Br3ClSe4V4 (Cm) | rVV10 | VRH shear modulus G 18.87 GPa | E_VRH 47.63 GPa | max. Γ phonon freq. (computed cell) 315.4 cm⁻¹ | maximum local spin moment 1.882 Bohr magnetons | VRH Poisson's ratio 0.262